formula	space group	case	theory	result
ordered Zr₀.₈Ti₀.₂In	#123	Va_Ti× center, 40-atom cell	SOGGA	density of states within about 0.4 eV of the Fermi level 0.708 states/eV per atom
MnW₂Ti	#129	-	DFT (PBEsol)	elastic constant C33 428.2 GPa; elastic constant C44 83.90 GPa; Poisson's ratio (Hill average) 0.333
Zn₃Pt	#139	(1 0 0) face, 9.3 Å film	DFT (PBEsol)	work function 4.55 eV
ordered Cd₀.₇₅Zn₀.₂₅Se	#215	Zn_Cd× center, 32-atom cell, from the pure elements	DFT (r2SCAN)	defect formation energy -0.11 eV